Simulation summary

HSEsol predicts that the (100) surface of BaAg2Al2 intermetallic (P4/nmm) (thickness t = 9.2 Å) has an E_vac − E_F of 3.4 eV. r2SCAN+SOC gives the (010) surface of V3W2Mo3 intermetallic (Immm) (thickness t = 10.9 Å) a density of states N(E) averaged over approximately E_F ± 0.2 eV of 0.694 states/eV per atom. DFT-r2SCAN gives the (11-20) surface of ZrCuGa intermetallic (P-6m2) (thickness t = 6.2 Å) an E_vac − E_F of 4.3 eV. MS-B86bl gives a sheet of CaPS3 (C2/m) (1 layer) (remark: doubtful: it includes the strain energy of another functional's geometry) a formation energy per atom of -1.0 eV atom⁻¹. HISS gives the (001) surface of Mn6Co5Ni intermetallic (Immm) (thickness t = 12.0 Å) a density of states N(E) averaged over approximately E_F ± 0.2 eV of 0.279 states/eV per atom, a near-E_F spin polarization of -31.49 % and a highest spin magnetic moment among all atomic sites of 4.019 μB. vdW-DF2 gives the (110) surface of TiFeIrGa intermetallic (F-43m) (thickness t = 8.4 Å) (remark: doubtful: it includes the strain energy of another functional's geometry) a surface energy γ of 1.6 J m⁻². DFT-PBEsol gives MgAgO2 (Cmmm) a formation energy per atom of -1.4 eV atom⁻¹. DFT-PBEsol gives a neutral N vacancy (next to 3 Ti, 2 V and 1 Zr) in ZrTi4VN6 (P1) (36-atom cell) a density of states N(E) averaged over approximately E_F ± 0.4 eV of 0.450 states/eV per atom. AM05 gives a neutral P vacancy (site 1 of 2) in RbNaMg2P2 (P4mm) (24-atom cell) (remark: doubtful: the moment doesn't fit the electron count, so bands are partly filled on this k-mesh) a M_tot per cell of 0.851 μB and a highest spin magnetic moment among all atomic sites of 0.012 μB. DFT-r2SCAN gives the (100) surface of Nb8Mn intermetallic (I4/mmm) (thickness t = 9.7 Å) an E_vac − E_F of 3.7 eV. DFT (LDA) gives MoNi3 (P63/mmc) a density of states N(E) averaged over approximately E_F ± 0.4 eV of 1.088 states/eV per atom. DFT-r2SCAN gives the point defect Vac_{C}^0 (site 1 of 2) in titanium vanadium carbide Ti3VC3 (Cmcm) (28-site supercell) an average outward displacement of the defect's nearest neighbors of 0.090 Å and a largest atomic shift in the host crystal of 0.137 Å. MACE-MPA-0 (machine-learned potential) gives SrTlO2Br (P2_1/m) a formation energy per atom of -1.7 eV atom⁻¹. DFT-PBEsol gives Ga5Sb2AsSe3 (Pmm2) a calculated energy gap of 0.2 eV. DFT-r2SCAN predicts that the point defect Vac_{S}^0 (site 3 of 7) in W3VS7Se (Pm) (24-site supercell) has a density of states N(E) averaged over approximately E_F ± 0.4 eV of 0.210 states/eV per atom, a near-E_F spin polarization of -16.00 %, a M_tot per cell of 1.529 μB and a highest spin magnetic moment among all atomic sites of 0.900 μB. DFT-r2SCAN predicts that the point defect V_{Ag}^0 (site 1 of 2) in RhPd12Ag3 intermetallic (P4/mmm) (32-site supercell) (remark: doubtful) has a density of states N(E) averaged over approximately E_F ± 0.4 eV of 1.014 states/eV per atom and a M_tot per cell of 9.723 μB. DFT-PBEsol gives a neutral N vacancy (site 1 of 3) in VW5N6 (P-6m2) (48-atom cell, from the pure elements) (remark: doubtful) an E_form of 0.0 eV. mBEEF gives the SrAg2GeS4(001) surface (I222) (thickness t = 11.4 Å) an IP of 5.4 eV. r2SCAN+rVV10 predicts that the point defect Sc_{Y}^0 (site 3 of 3) in yttrium scandium gallium nitride Y3Sc2GaN6 (Cm) (36-site supercell) has a calculated largest energy gap near the Fermi level of 1.085 eV and a calculated HOMO-LUMO gap of 1.085 eV. DFT (LDA) predicts that the point defect Zr_{Sn}^0 in barium zirconium tin oxide Ba2ZrSnO6 (Fm-3m) (40-atom cell, chemical potentials of the pure elements) (remark: doubtful: it includes the strain energy of another functional's geometry) has an E_form of -5.1 eV. HSEsol predicts that TaOsSb (F-43m) has a calculated minimum direct band gap of 2.319 eV. DFT (LDA) gives PuCo2 (Fd-3m) a density of states N(E) averaged over approximately E_F ± 0.4 eV of 3.320 states/eV per atom and a highest spin magnetic moment among all atomic sites of 0.000 μB. DFT-PBEsol gives the point defect V_{B}^0 (site 1 of 2) in titanium tungsten boride TiWB2 (Amm2) (28-atom cell, chemical potentials of the pure elements) an E_form of 3.1 eV. PBEsol+DMFT gives Cr5Ir intermetallic (P4/mmm) a calculated energy gap of 0.0 eV. DFT-r2SCAN gives the point defect Zn_{Sc} in scheelite ScVO4 (1 in every 10 substituted) a substitution energy of 8.4 eV. DFT-HSE06 gives the point defect Ge_{W}^0 in TaWGe2Si2 (P4/mmm) (24-atom cell, chemical potentials of the pure elements) (remark: doubtful: it includes the strain energy of another functional's geometry) an E_form of 4.6 eV. DFT-HSE06 predicts that the erbium thallium selenide ErTlSe2 (R-3m) has a highest spin magnetic moment among all atomic sites of 3.000 μB. DFT-HSE06 gives the rubidium sodium manganese hydride Rb2NaMnH6 (P-3m1) a CBM effective mass of 1.06 m₀. HSEsol gives the (001) surface of TiV3 (Cmcm) (10.5 Å film) a calculated energy gap of 0.0 eV. DFT-PBEsol predicts that InSbTe2 (R-3m) has a mean atomic volume of 31 A^3/atom. r2SCAN+D3(BJ)-ATM predicts that In substituting for Mg (site 1 of 2) in high-pressure clinoenstatite (MgSiO3) (C2/c) (1 in 12) has a substitution energy of 6.1 eV. DFT-HSE06 predicts that Mg4IrPdIn2 intermetallic (P-6m2) (remark: doubtful: it includes the strain energy of another functional's geometry) has a formation energy per atom of -0.5 eV atom⁻¹.